Simulation summary

Compound & Space group & System & Theory & Remark & Result \\
\hline
interfacial N dangling bond backed by two Ga and one Al, with F added, in SiO$_{2}$ on the polar faces of Al$_{0.25}$Ga$_{0.75}$N & - & 1.1 Å into the Al$_{0.25}$Ga$_{0.75}$N from its (000$\bar{1}$) nitrogen-face interface with SiO$_{2}$ (interface 2) & HSE06 & one site in one model; the site was built around H, so may be tight; a lower structure may be missing; not checked against measurements & passivation reaction energy relative to F$_{2}$ molecules, with the Fermi level at Al$_{0.25}$Ga$_{0.75}$N midgap (negative if exothermic) -1.26 eV; defect passivation reaction energy from HF evolving 1/2 H$_{2}$, exothermic negative, E$_{F}$ at midgap of Al$_{0.25}$Ga$_{0.75}$N 1.65 eV \\
reaction H2* → 2 H* on Si-terminated tetragonal WSi2(112) precovered with 4.8 CH per nm² & - & lateral cell area: 1.24 nm² & optB88-vdW//rev-vdW-DF2 & the same calculation in rev-vdW-DF2 missed its lab check on clean surfaces' barriers; the surface itself rearranges; it binds differently on the clean surface & transition-state energy relative to that on the clean surface, both referenced to the gas phase -0.05 eV \\
GaN(0001) surface with F at three-quarter coverage with respect to the top Ga layer & - & recoil ejection of F from the surface, 6.17 eV primary knock-on atom F, 0.50 Å deeper than the outermost atom, 2 F–Ga bonds to the slab, directed along the normal toward vacuum, 1.05 nm² cell, 0 K, one simulation & r²SCAN molecular dynamics & - & maximum attractive force on the departing F atom 3.00 eV/Å; upward displacement of the F atom at maximum force 0.89 Å; emission angle with respect to the normal at the moment the fluorine escapes the surface 7 °; kinetic energy of the outgoing fluorine atom transverse to the surface normal as it comes free 0.01 eV; slab kinetic energy as the F atom clears the surface 0.25 eV; maximum substrate atom displacement at the moment of F escape 0.15 Å \\
a Ge vacancy near the interface of SiO2 on relaxed Si0.25Ge0.75(001) & - & 4.7 Å into the Si0.25Ge0.75 from interface 2, at a site bonded to 3 Ge + 1 Si, Fermi level at the VBM of Si0.25Ge0.75, against Ge & HSE06 & one site in one model; a nearby site is lower; a lower state of another sort isn't counted; includes a wider rearrangement of the stack; the carrier is trapped on other atoms nearby; not checked against measurements & E$_{form}$(q = +1) 3.58 eV \\
hydroxylated α-cristobalite SiO$_{2}$(101) (single silanols, 4.9 OH/nm²) & - & band of the symmetric C-H stretch of CH3 bonded to N (5 modes per cell) at the reacting site after the step Zr-O-H* + Hf(NMe2)4 → Zr-O-Hf(NMe2)3* + HNMe2 (earlier: ZrCl4 binds at O-H and loses Cl as HCl, then H2O replaces the grafted group's Cl with OH, releasing HCl (three times)), A$_{cell}$ = 1.6 nm² & r²SCAN+rVV10 & such values missed their lab check in r2SCAN+rVV10; the product may have lower forms & intensity-weighted average harmonic wavenumber 2936 cm-1; ν$_{anh}$ (Morse estimate) 2802 cm-1; harmonic wavenumber with deuterium substituted for hydrogen 2109 cm-1 \\
MeOH adsorbed on bare Si(111), with adatoms and rest atoms (2×2) & - & coverage 0.65 per nm², intact & rev-vdW-DF2//r²SCAN+rVV10 & the same calculation in r2SCAN+rVV10 missed its lab check & E$_{ad}$ (negative values indicate attraction to the surface) -0.46 eV \\
trigonal Ta$_{2}$C & No. 164 & Nb solute, element-rich limits at μ$_{i}$ = μ$_{i}$(pure element) or where a vacancy formation energy reaches zero, other compounds neglected & RPBE on r²SCAN geometries & the same calculation in r2SCAN missed its lab check & Q (V_Ta mechanism, equilibrium, Ta-rich, from the most stable site) 8.17 eV; equilibrium activation energy for diffusion by the Ta vacancy mechanism, relative to its most stable site (C-rich limit) 7.18 eV \\
(CH3)2NNH2* → N(CH3)2* + NH2* on Mo(110) precovered with 10.7 F atoms/nm² & - & slab area 1.12 × 10⁻¹⁴ cm² per cell & RPBE//rev-vdW-DF2 & the layer has a lower arrangement that the search missed; the layer rearranges into a higher form than its reference, and a lower one may exist & transition-state energy relative to that on the clean surface, both referenced to the gas phase 0.15 eV \\